Simulation summary

Q: What does DFT-r2SCAN give for oxygen trapped by the zirconium vacancy in ZrC [Fm-3m] (O coordinated to 5 Zr, host C in off-lattice positions) (remark: not checked against measurements; the lone vacancy reconstructs, with host C displaced off the lattice sites)?
A: The interstitial O–vacancy binding energy without zero-point correction (positive = attractive) is 4.42 eV and the E_bind(O_i–vacancy) incl. ZPE (attraction positive) is 4.41 eV.

Task: estimate the DFT-r2SCAN result for oxygen trapped by the phosphorus vacancy in MoP [P-6m2] (oxygen with 3 Mo in its first coordination shell) (remark: not checked against measurements).
Answer: interstitial O–vacancy binding energy without zero-point correction (positive = attractive) 2.73 eV and E_bind(O_i–vacancy) incl. ZPE (attraction positive) 2.74 eV

Task: estimate the PBEsol on rescaled r²SCAN geometries result for O trapped at a vacancy of C in Ti2CN [I41/amd] (O next to 6 Ti, one N atom moved from its own site to a site of C) (remark: not checked against measurements; the lowest interstitial has a host atom off its site, which may take a high barrier to reach; in the undisturbed crystal it would dissolve less, bind to vacancies much more strongly and perhaps move faster; the lone vacancy reconstructs, with one N atom moved from its own site to a site of C).
Answer: interstitial O–vacancy binding energy without zero-point correction (positive = attractive) 4.98 eV and O–vacancy binding energy (relative to interstitial O, positive for attraction, with r2SCAN ZPE correction) 4.98 eV

Q: What does PBEsol on rescaled r²SCAN geometries give for oxygen trapped by the aluminum vacancy in PtAl2 [Fm-3m] (O–Al coordination number 3, V_Al rearranged to V_Pt + Pt_Al) (remark: not checked against measurements; the lowest interstitial has a host atom off its site, which may take a high barrier to reach; in the undisturbed crystal it would dissolve less, bind to vacancies more strongly and perhaps move faster)?
A: The interstitial O–vacancy binding energy without zero-point correction (positive = attractive) is 0.38 eV and the O–vacancy binding energy (relative to interstitial O, positive for attraction, with r2SCAN ZPE correction) is 0.38 eV.

Task: estimate the r²SCAN+rVV10 on rescaled r²SCAN geometries result for oxygen trapped by the zirconium vacancy in ZrN [Fm-3m] (O coordinated by 3 Zr and 4 N) (remark: not checked against measurements; a site further from the vacancy may bind it more).
Answer: interstitial O–vacancy binding energy without zero-point correction (positive = attractive) 0.08 eV and O–vacancy binding energy (relative to interstitial O, positive for attraction, with r2SCAN ZPE correction) 0.10 eV

Task: estimate the DFT-r2SCAN result for oxygen trapped by the silicon vacancy in NbSi2 [P6222] (oxygen with 1 Si in its first coordination shell) (remark: not checked against measurements).
Answer: interstitial O–vacancy binding energy without zero-point correction (positive = attractive) 1.64 eV and E_bind(O_i–vacancy) incl. ZPE (attraction positive) 1.65 eV

Q: What does RPBE on rescaled r²SCAN geometries give for oxygen trapped by the nitrogen vacancy in V2N [P-31m] (lowest-energy N site, O coordinated to 6 V) (remark: not checked against measurements; includes the vacancy's move to another kind of site)?
A: The interstitial O–vacancy binding energy without zero-point correction (positive = attractive) is 1.93 eV and the O–vacancy binding energy (relative to interstitial O, positive for attraction, with r2SCAN ZPE correction) is 1.93 eV.